DFT results

Ga3AlP4 (P-43m), Pb on Al's site, an ordered alloy / r2SCAN / unpaired electron number in the q = +1 state: 0.0 / unpaired electron number in the q = 0 state: 1 / unpaired electron number in the q = -1 state: 0.0